DFT results

Crystal & Space group & System & Theory & Remark & Result \\
\hline
added Sn atom in a-W$_{50}$Si$_{20}$N$_{30}$ & - & initially placed in the largest voids and relaxed, averaged over sites & r2SCAN meta-GGA & a learned potential made the glass & Bader charge of Sn (at rest) 0.13 e; Bader volume of Sn (at rest) 18.5 Å³; magnetic moment of Sn (at rest) 0 μB; distance from Sn to its nearest atom (at rest) 2.65 Å \\
hydroxylated wurtzite ZnO(0001), with 5.6 bridging OH per nm² & - & Sn atom (in C3H9O3Sn; bonded to 3 O, and to 2 O of the surface) of the adsorbed product of the step O-H* + Sn(OMe)4 → O-Sn(OMe)3* + MeOH, coverage 0.92 per nm² & r2SCAN on r2SCAN+rVV10 geometries & the slab has an unscreened polarization field; the product may have lower forms & Bader charge of Sn (ground state) 2.44 e; Bader charge of Sn (with the core hole, counting its charge) 2.71 e; adsorbate's gain of Bader electrons with the core hole (which overstates the charge transfer) 0.38 \\
zinc-blende GaAs & - & complex formed by Ga-site Sn and a vacancy on the As sublattice, charge +2, atom: Sn with 3 As at 2.69 to 2.70 Å, part of the defect & r2SCAN meta-GGA & - & Bader charge of Sn (ground state) 0.49 e \\
cubic OsAl & Pm$\bar{3}$m & Al-site Sn & r2SCAN meta-GGA & - & Bader charge of Sn 0.87 e; magnetic moment of Sn 0 μB; relaxation volume 6.8 Å³; shortest Sn-Os distance 2.65 Å; shortest Sn-Al distance 3.03 Å \\
cubic HfC & Fm$\bar{3}$m & added Sn atom, kick-out configuration on an C site & r2SCAN meta-GGA & - & Bader charge of Sn -0.47 e; magnetic moment of Sn 0 μB; relaxation volume 26.8 Å³; shortest Sn-C distance 2.19 Å; shortest Sn-Hf distance 2.57 Å \\